Simulation summary

wurtzite InSb (P63mc) by PBE → lowest optical phonon at the zone centre (negative if imaginary) 25.07 cm⁻¹
ZrTi3Si4 (Pmm2) by PET-OMat-S (machine-learned potential) → lowest optical phonon at the zone centre (negative if imaginary) 60.87 cm⁻¹
MgZnSSe (P3m1), +2% biaxial strain in the (0001) plane by PBE → lowest optical phonon at the zone centre (negative if imaginary) 58.20 cm⁻¹
Sn3S2Se (Immm) by PET-OMat-S (machine-learned potential) → lowest optical phonon at the zone centre (negative if imaginary) -64.78 cm⁻¹